Calculated properties

The (11-20) surface of Cd1 S1 Se1 Zn1 (P3m1, no. 156) (4.0 Å thick layer) was studied in GGA-PBEsol, where its electron affinity equals 3.56 eV. Ag10P2S8ICl3 (Cm) was studied in WC (remark: doubtful: it includes the strain energy of another functional's geometry), where its energy of mixing ΔE_mix (reference states: Ag5PS4Cl2 and Ag5PS4I2, both in space group Amm2) equals -1.92 meV per atom.